First-principles data

| crystal | symmetry | theory | result |
|---|---|---|---|
| SrAg2InF8 | P-1 | r2SCAN meta-GGA | per-atom electron population of the occupied F(2p) states 5.7; mean energy of the filled fluorine 2p states measured from the valence band edge -3.60 eV |
| PbRhIO6 | #149 | r2SCAN meta-GGA | per-atom electron population of the occupied I(5p) states 1.6; mean energy of the filled iodine 5p states measured from the valence band edge -7.51 eV; per-atom electron population of the occupied O(2p) states 4.8; mean energy of the filled oxygen 2p states measured from the valence band edge -3.98 eV |
| ZrV2Ru3 | P4/mmm | r2SCAN meta-GGA | per-atom electron population of the occupied Zr(4d) states 3.0; occupied Zr 4d band centre relative to EF -2.02 eV; per-atom electron population of the occupied V(3d) states 3.8; occupied V 3d band centre relative to EF -2.89 eV; per-atom electron population of the occupied Ru(4d) states 7.3; occupied Ru 4d band centre relative to EF -3.10 eV |
| Ca3Zn2Sb4 | #12 | r2SCAN+rVV10 | per-atom electron population of the occupied Zn(3d) states 10; occupied Zn 3d band centre relative to EF -7.49 eV; per-atom electron population of the occupied Sb(5s) states 1.8; occupied Sb 5s band centre relative to EF -9.33 eV; per-atom electron population of the occupied Sb(5p) states 4.5; occupied Sb 5p band centre relative to EF -2.44 eV |
| Li3PuSe3 | #148 | r2SCAN meta-GGA | per-atom electron population of the occupied Pu(6d) states 2.1; per-atom electron population of the occupied Pu(5f) states 5.3; mean energy of the filled plutonium 5f states measured from the valence band edge -0.56 eV; per-atom electron population of the occupied Se(4p) states 4.9; mean energy of the filled selenium 4p states measured from the valence band edge -2.31 eV |
| Rb2K3PuO6 | C2/m | r2SCAN+U | per-atom electron population of the occupied Rb(4p) states 5.9; mean energy of the filled rubidium 4p states measured from the valence band edge -9.43 eV; per-atom electron population of the occupied K(3p) states 6.0; mean energy of the filled potassium 3p states measured from the valence band edge -12.49 eV; per-atom electron population of the occupied Pu(6d) states 1.7; mean energy of the filled plutonium 6d states measured from the valence band edge -2.43 eV |
| CaLaCu3 | #63 | r2SCAN meta-GGA | per-atom electron population of the occupied La(5d) states 2.4; occupied La 5d band centre relative to EF -2.28 eV; per-atom electron population of the occupied La(4f) states 0.2; occupied La 4f band centre relative to EF -1.95 eV; per-atom electron population of the occupied Cu(3d) states 9.8; occupied Cu 3d band centre relative to EF -3.16 eV |
| Ba6As2P | P21/c | r2SCAN+rVV10 | per-atom electron population of the occupied P(3p) states 5.0; occupied P 3p band centre relative to EF -1.98 eV |
| Sc4GaSe2S | P2/m | r2SCAN meta-GGA | per-atom electron population of the occupied Sc(3d) states 1.9; occupied Sc 3d band centre relative to EF -2.85 eV; per-atom electron population of the occupied Ga(4s) states 1.3; occupied Ga 4s band centre relative to EF -6.40 eV; per-atom electron population of the occupied Ga(4p) states 2.7; occupied Ga 4p band centre relative to EF -1.59 eV |
| La3Ga | #221 | r2SCAN meta-GGA | per-atom electron population of the occupied La(5d) states 2.3; occupied La 5d band centre relative to EF -1.10 eV; per-atom electron population of the occupied La(4f) states 0.1; occupied La 4f band centre relative to EF -0.80 eV; per-atom electron population of the occupied Ga(4s) states 1.2; occupied Ga 4s band centre relative to EF -5.64 eV |
| NiIrSe4 | #12 | r2SCAN+rVV10 | per-atom electron population of the occupied Ni(3d) states 8.6; occupied Ni 3d band centre relative to EF -2.60 eV; per-atom electron population of the occupied Ir(5d) states 7.6; occupied Ir 5d band centre relative to EF -2.87 eV; per-atom electron population of the occupied Se(4p) states 4.3; occupied Se 4p band centre relative to EF -3.63 eV |
| CsTi5Se8 | #12 | r2SCAN meta-GGA | per-atom electron population of the occupied Cs(5p) states 6.0; occupied Cs 5p band centre relative to EF -9.38 eV; per-atom electron population of the occupied Ti(3d) states 2.7; occupied Ti 3d band centre relative to EF -2.55 eV; per-atom electron population of the occupied Se(4p) states 4.7; occupied Se 4p band centre relative to EF -3.62 eV |
| Ni5InSe8 | #216 | r2SCAN meta-GGA | per-atom electron population of the occupied Ni(3d) states 8.6; occupied Ni 3d band centre relative to EF -2.56 eV; per-atom electron population of the occupied In(5s) states 1.0; occupied In 5s band centre relative to EF -7.07 eV; per-atom electron population of the occupied In(5p) states 1.7; per-atom electron population of the occupied Se(4p) states 4.6 |
| Cs8At3Br4 | #12 | r2SCAN+rVV10 | per-atom electron population of the occupied Cs(5p) states 6.0; occupied Cs 5p band centre relative to EF -10.74 eV; per-atom electron population of the occupied At(6p) states 5.7; occupied At 6p band centre relative to EF -4.02 eV; per-atom electron population of the occupied Br(4p) states 5.8; occupied Br 4p band centre relative to EF -4.54 eV |
| Tl2AcBiS4 | P2/m | r2SCAN+rVV10 | per-atom electron population of the occupied Ac(6d) states 1.8; per-atom electron population of the occupied Ac(5f) states 0.5; mean energy of the filled actinium 5f states measured from the valence band edge -3.24 eV; per-atom electron population of the occupied S(3p) states 4.6; mean energy of the filled sulfur 3p states measured from the valence band edge -2.19 eV |
| BaHgMnCl4 | #11 | r2SCAN+U+rVV10 | per-atom electron population of the occupied Ba(5p) states 6.0; mean energy of the filled barium 5p states measured from the valence band edge -11.86 eV; per-atom electron population of the occupied Hg(5d) states 10; mean energy of the filled mercury 5d states measured from the valence band edge -4.54 eV; per-atom electron population of the occupied Mn(3d) states 5.2; mean energy of the filled manganese 3d states measured from the valence band edge -3.18 eV |